[r2SCAN+rVV10//PBE0-D3(BJ)] the gas-phase reaction Rh(CH2CHCH2)3 → Rh(CH2CHCH2) + CH2CHCH2CH2CHCH2 (remark: the same calculation in ωB97M-V missed its lab check on main-group barriers; the saddle lies below the separated products): activation enthalpy ΔH‡ at 298 K, one step = 117.1 kJ/mol
[ωB97M-V//PBE0-D3(BJ)] gas-phase reaction SiMe(OMe)3 + H2O → SiMe(OH)(OMe)2 + MeOH (remark: not checked against measurements; the barrier from the reactants' complex may be much higher): H_TS − ΣH(separated reactants) at 298 K, one step = 92.4 kJ/mol, activation Gibbs energy ΔG‡ at 298 K and 1 bar for a single step, with separated reactants as the zero of energy = 145 kJ/mol, activation Gibbs energy ΔG‡ at 500 K and 1 bar for a single step, with separated reactants as the zero of energy = 180 kJ/mol, activation Gibbs energy ΔG‡ at 700 K and 1 bar for a single step, with separated reactants as the zero of energy = 214 kJ/mol
[ωB97M-V//PBE0-D3(BJ)] the gas-phase reaction HfMe4 + NH3 → HfMe3(NH2) + CH4 (remark: not checked against measurements; the barrier from the reactants' complex may be much higher): H_TS − ΣH(separated reactants) at 298 K, one step = 34.3 kJ/mol, activation Gibbs energy ΔG‡ at 298 K and 1 bar for a single step, with separated reactants as the zero of energy = 77 kJ/mol, activation Gibbs energy ΔG‡ at 500 K and 1 bar for a single step, with separated reactants as the zero of energy = 105 kJ/mol, activation Gibbs energy ΔG‡ at 700 K and 1 bar for a single step, with separated reactants as the zero of energy = 131 kJ/mol
[ωB97M-V//PBE0-D3(BJ)] the gas-phase reaction SiMe3(NC4H8) + NH3 → SiMe3(NH2) + pyrrolidine, NC4H8: pyrrolidino (remark: not checked against measurements; the barrier from the reactants' complex may be much higher): H_TS − ΣH(separated reactants) at 298 K, one step = 131.2 kJ/mol, activation Gibbs energy ΔG‡ at 298 K and 1 bar for a single step, with separated reactants as the zero of energy = 181 kJ/mol, activation Gibbs energy ΔG‡ at 500 K and 1 bar for a single step, with separated reactants as the zero of energy = 214 kJ/mol, activation Gibbs energy ΔG‡ at 700 K and 1 bar for a single step, with separated reactants as the zero of energy = 246 kJ/mol
[PW6B95-D3(BJ)//ωB97X-D3(BJ)] gas-phase reaction Al(CH3CH(CH3)O)(CH3)2 + SiH(NH2)3 → AlH(CH3CH(CH3)O)(CH3) + Si(CH3)(NH2)3, second reactant: a molecular model of a hydride on nitride; surface modeled: silicon nitride (remark: not checked against measurements; another of the model's groups binds in the highest saddle, which may lie too low): activation enthalpy ΔH‡ at 298 K for the singlet pathway from isolated reactants = 26.4 kJ/mol
[ωB97M-V//ωB97X-D3(BJ)] gas-phase metathesis of SnCl4 with SiH3N(CH3)2 to form Sn(N(CH3)2)Cl3 and SiH3Cl (remark: not checked against measurements): activation enthalpy ΔH‡ at 298 K for the singlet pathway from isolated reactants = 27.6 kJ/mol
[CCSD(T)//ωB97X-D3(BJ)] gas-phase conversion of SiH2I2 to SiH3SiH2I via silylation by SiH4 with release of HI (remark: not checked against measurements; its basis overbinds saddles with such heavy atoms, so the barrier is probably too low): activation enthalpy ΔH‡ at 298 K for the singlet pathway from isolated reactants = 206.8 kJ/mol
[r2SCAN-D4//PBE0-D3(BJ)] gas-phase reaction InH2Et → InH3 + C2H4 (remark: not checked against measurements): ΔH‡_298K for a single step = 127.9 kJ/mol
[CCSD(T)//PBE0-D3(BJ)] gas-phase reaction Si5H12 + HF → Si(SiH3)3F + SiH4 (remark: not checked against measurements; the barrier from the reactants' complex may be much higher): H_TS − ΣH(separated reactants) at 298 K, one step = 178.8 kJ/mol
[CCSD(T)//ωB97X-D3(BJ)] homogeneous gas reaction in which Ru(CO)4 oxidatively adds SiH2Cl2 to afford Ru(SiH2Cl)Cl(CO)4 (remark: the same calculation in ωB97M-V missed its lab check on activation energies; its basis overbinds saddles with such heavy atoms, so the barrier is probably too low): activation enthalpy ΔH‡ at 298 K for the singlet pathway from isolated reactants = -1.9 kJ/mol
[r2SCAN-D4//ωB97X-D3(BJ)] gas-phase reaction MoO2Br2 + B(OH)(OSiH3)2 → MoO(OB(OSiH3)2)(OH)Br2, second reactant: a molecular model of boron's hydroxyl; surface modeled: silica (remark: not checked against measurements; part of the path wasn't followed, so the barrier may be higher): activation enthalpy ΔH‡ at 298 K for the singlet pathway from isolated reactants = 69.8 kJ/mol
[PBE0-D3(BJ)//ωB97X-D3(BJ)] the gas-phase reaction H2O + cyclo[OSiH2OSiH2] → HOSiH2OSiH2OH, second reactant: a molecular model of a siloxane ring of two Si; surface modeled: silica (remark: not checked against measurements): activation enthalpy ΔH‡ at 298 K for the singlet pathway from isolated reactants = 37.1 kJ/mol
[PBE0-D3(BJ)] gas-phase reaction ZnH(hmds) → Zn + SiMe3(NHSiMe3), hmds: bis(trimethylsilyl)amido (remark: not checked against measurements): ΔH‡_298K for a single step = 276.0 kJ/mol, single-step entropy of the transition state relative to the reactants at 298 K and 1 bar = 6 J/(mol K)
[PBE0-D3(BJ)//ωB97X-D3(BJ)] gas-phase abstraction Rh(cod)Cp + H → Rh(cyclo[CH2CH2CHCHCH2CHCHCH])Cp + H2, cod: 1,5-cyclooctadiene (remark: the same calculation in ωB97M-V missed its lab check on activation energies): enthalpy of activation at 298 K (doublet pathway, from separated reactants) = -0.8 kJ/mol
[PBE0-D3(BJ)] gas-phase reaction Hf(iPr)(OMe)3 → HfH(OMe)3 + propene (remark: not checked against measurements): ΔH‡_298K for a single step = 144.4 kJ/mol, single-step entropy of the transition state relative to the reactants at 298 K and 1 bar = -16 J/(mol K)
[PBE0-D3(BJ)] gas-phase reaction PH2(NCO) → PH + HNCO (remark: not checked against measurements; the products need a change of spin): ΔH‡_298K for a single step = 257.2 kJ/mol, single-step entropy of the transition state relative to the reactants at 298 K and 1 bar = 2 J/(mol K)
[CCSD(T)//PBE0-D3(BJ)] gas-phase reaction InMe2(iPr) → InHMe2 + propene (remark: not checked against measurements): ΔH‡_298K for a single step = 149.7 kJ/mol
[PBE0-D3(BJ)//ωB97M-V] gas-phase reaction BiH2(iPr) → BiH3 + propene (remark: not checked against measurements): ΔH‡_298K for a single step = 202.9 kJ/mol
[ωB97M(2)//PBE0-D3(BJ)] gas-phase reaction B(OtBu)3 → B(OH)(OtBu)2 + Me2C=CH2 (remark: not checked against measurements): ΔH‡_298K for a single step = 243.7 kJ/mol
[PBE0-D3(BJ)] gas-phase reaction Pb(OiPr)4 → PbH(OiPr)3 + Me2CO (remark: not checked against measurements): ΔH‡_298K for a single step = 168.7 kJ/mol, single-step entropy of the transition state relative to the reactants at 298 K and 1 bar = 21 J/(mol K)
[CCSD(T)//PBE0-D3(BJ)] the gas-phase reaction ZnCl2 + HF → ZnFCl + HCl (remark: not checked against measurements; the saddle lies below the separated products; the barrier from the reactants' complex may be much higher): H_TS − ΣH(separated reactants) at 298 K, one step = 32.2 kJ/mol
[PBE0-D3(BJ)] gas-phase reaction Zr(NMe2)4 + H2O → Zr(NMe2)3(OH) + HNMe2 (remark: not checked against measurements; the reactants first form a complex; the barrier from the reactants' complex may be much higher): H_TS − ΣH(separated reactants) at 298 K, one step = -31.8 kJ/mol, activation entropy at 298 K and 1 bar for a single step, relative to separated reactants = -159 J/(mol K)
[rev-vdW-DF2//PBE0-D3(BJ)] gas-phase reaction Al(CH3CH(CH2)CH3)2(iPr-amd) → Al(CH3CH(CH2)CH3)(iPr-amd)(CH3) + CH3CHCH2, iPr-amd: N,N'-diisopropylacetamidinate (remark: the same calculation in ωB97M-V missed its lab check on main-group barriers): activation enthalpy ΔH‡ at 298 K, one step = 211.8 kJ/mol
[ωB97M-V//PBE0-D3(BJ)] the gas-phase reaction La(OiPr)3 → La(OH)(OiPr)2 + propene (remark: not checked against measurements): ΔH‡_298K for a single step = 270.2 kJ/mol, single-step barrier height in Gibbs free energy at 298 K and 1 bar = 271 kJ/mol, single-step barrier height in Gibbs free energy at 500 K and 1 bar = 272 kJ/mol, single-step barrier height in Gibbs free energy at 700 K and 1 bar = 272 kJ/mol
[CCSD(T)//ωB97X-D3(BJ)] homogeneous gas reaction in which RhCl(CO)2 oxidatively adds NH3 to afford RhH(NH2)Cl(CO)2 (remark: the same calculation in ωB97M-V missed its lab check on activation energies; its basis overbinds saddles with such heavy atoms, so the barrier is probably too low): activation enthalpy ΔH‡ at 298 K for the singlet pathway from isolated reactants = 46.4 kJ/mol
[ωB97M-V//PBE0-D3(BJ)] the gas-phase reaction Zr(NHEt)(NMe2)3 → ZrH(NMe2)3 + HN=CHMe (remark: not checked against measurements; the saddle lies below the separated products): ΔH‡_298K for a single step = 157.1 kJ/mol, single-step barrier height in Gibbs free energy at 298 K and 1 bar = 164 kJ/mol, single-step barrier height in Gibbs free energy at 500 K and 1 bar = 166 kJ/mol, single-step barrier height in Gibbs free energy at 700 K and 1 bar = 168 kJ/mol
[ωB97M(2)//PBE0-D3(BJ)] gas-phase reaction Ni(dmamp)2 + H2 → NiH(dmamp) + Hdmamp, dmamp: 1-dimethylamino-2-methyl-2-propoxo (remark: not checked against measurements; the saddle lies below the separated products; far from the other functionals; a ground state's spin is unsure; the products need a change of spin; oxidative addition wasn't searched): H_TS − ΣH(separated reactants) at 298 K, one step = 165.3 kJ/mol
[CCSD(T)//ωB97X-D3(BJ)] MoO2F2 + HCl → MoO2ClF + HF (gas-phase protonolysis) (remark: the same calculation in ωB97M-V missed its lab check on activation energies; its basis overbinds saddles with such heavy atoms, so the barrier is probably too low): activation enthalpy ΔH‡ at 298 K for the singlet pathway from isolated reactants = 31.5 kJ/mol
[ωB97M(2)//PBE0-D3(BJ)] gas-phase reaction PH3 + NH3 → PH2(NH2) + H2 (remark: not checked against measurements; the barrier from the reactants' complex may be much higher): H_TS − ΣH(separated reactants) at 298 K, one step = 266.0 kJ/mol
[CCSD(T)//PBE0-D3(BJ)] gas-phase reaction InH2(OSiMe3) → InH + SiMe3(OH) (remark: not checked against measurements): ΔH‡_298K for a single step = 182.8 kJ/mol
[ωB97M-V//PBE0-D3(BJ)] the gas-phase reaction Al(CH3CH(CH2)CH3)2(dmap) → AlH(CH3CH(CH2)CH3)(dmap) + CH3C(CH2)CH3, dmap: 1-dimethylamino-2-propoxide (remark: this method missed its lab check on main-group barriers): activation enthalpy ΔH‡ at 298 K, one step = 171.7 kJ/mol
[ωB97M-V//PBE0-D3(BJ)] the gas-phase reaction AsCl3 + NH3 → AsCl2(NH2) + HCl (remark: not checked against measurements; the barrier from the reactants' complex may be much higher): H_TS − ΣH(separated reactants) at 298 K, one step = 33.4 kJ/mol, activation Gibbs energy ΔG‡ at 298 K and 1 bar for a single step, with separated reactants as the zero of energy = 75 kJ/mol, activation Gibbs energy ΔG‡ at 500 K and 1 bar for a single step, with separated reactants as the zero of energy = 104 kJ/mol, activation Gibbs energy ΔG‡ at 700 K and 1 bar for a single step, with separated reactants as the zero of energy = 133 kJ/mol